Q: What does r2SCAN+rVV10 give for Bi substituting for Si in orthorhombic Ba2SiO4 (Pnma) (1 in 4)?
A: The net spin magnetization integrated over the cell is 1 μ_B and the largest atomic spin magnetic moment is 0.333 μ_B.

Q: What does DFT-HSE06 give for the (010) surface of NiBi3 (Pnma) (4.1 Å film) (remark: doubtful: it includes the strain energy of another functional's geometry)?
A: The specific surface energy is 0.44 J/m².